Crystal & Space group & Theory & Optical reflectivity R at 450 nm [%] & Optical reflectivity R at 550 nm [%] & Optical reflectivity R at 633 nm [%] & Optical reflectivity R at 650 nm [%] \\
\hline
Ag$_{3}$SnTe$_{4}$ & I-42m & r2SCAN+rVV10 & 25 & 20 & 23 & 25 \\
SrCu3Ag2 & P6/mmm & r2SCAN meta-GGA & 55 & 58 & 74 & 76 \\
Sc4Rh7Sb6 & Im-3m & r2SCAN meta-GGA & 45 & 50 & 53 & 56 \\
Y$_{6}$Rh$_{5}$Ir & Cmmm & r2SCAN meta-GGA & 32 & 45 & 57 & 59 \\
Ca$_{3}$Ag$_{2}$Zn & P4/mmm & r2SCAN meta-GGA & 45 & 57 & 68 & 68 \\
Mg$_{4}$IrCu & I422 & r2SCAN meta-GGA & 53 & 61 & 62 & 62 \\
LaNb$_{2}$N$_{3}$ & Immm & r2SCAN meta-GGA & 46 & 46 & 49 & 49 \\
YMgO & Cmce & r2SCAN meta-GGA & 70 & 70 & 71 & 71 \\